formula, space group, system, method, result, lab value
SrZn2As2, -, "(100)-oriented slab, thickness t ≈ 8 Å (ordered-cell indices), Sb substitution at the outermost As sites", SG4, work function 3.63 eV, -
MgZr2As2, P4/mbm, "(101) surface, 12.8 Å film", PBEsol, work function 3.77 eV, -
TiRuIr2O8, Imm2, -, r2SCAN+D3(BJ), calculated band gap 0.00 eV, -
CdSr2Ca2O5, Cm, -, MS0, calculated band gap 3.14 eV, -
V2Rh3, Immm, "(001) slab, 13.7 Å slab", HSEsol, work function 4.00 eV, -
Zr3TiMo2N6, C2/m, -, PBEsol, elastic Debye temperature 669.8 K, -
GaAl2As3, Pmn21, "(100) surface, 10.0 Å film", HSE06, surface energy 0.77 J/m², -
MgCN2, R-3m, "Se at the N position (Se_N), 1/32 substitution", r²SCAN, substitution energy 5.46 eV, -
P4N6O, Pnnm, "As at the N position (As_N) (3-fold site), 1/24 substitution", HSE06, lattice constant a 6.117 Å; lattice constant b 6.946 Å; lattice constant c 6.884 Å; mean distance from the doped site to its 3 nearest neighbours 2.246 Å; change in volume per atom 2.052 %, -
MgMnSn4, Fmmm, "Cu at the Mn position (Cu_Mn), 1/4 substitution", PBEsol, lattice constant a 9.471 Å; lattice constant b 9.503 Å; lattice constant c 11.42 Å; mean distance from the doped site to its 10 nearest neighbours 2.870 Å; change in volume per atom 0.201 %, -
ScPd4ZnGa2, Immm, -, PBEsol, volume 14.8 Å³ per atom, -
LiYB4H16, P-42m, "neutral H-site vacancy (V_H) (site 1 of 3), 44 atoms/cell", r2SCAN+D3(BJ), calculated widest gap near the Fermi level 2.792 eV; calculated gap between filled and empty levels 2.011 eV, -
CsO3, P2_1/c, "(001) slab, 7.7 Å slab", r²SCAN, electron affinity 3.42 eV, -
AgCuAl3, I4mm, -, PET-OMat-S (machine-learned potential), bulk modulus 93 GPa, -
Mg3V2O8, R-3m, "(0001) slab, 13.7 Å slab", MS2, calculated smallest direct gap 1.656 eV, "bulk Mg3V2O8 (Cmce): optical gap = 3.85 eV (fundamental absorption boundary, optical absorption)"
In3NP2, Imm2, -, r2SCAN+D3(BJ)-ATM, calculated band gap 0.00 eV, -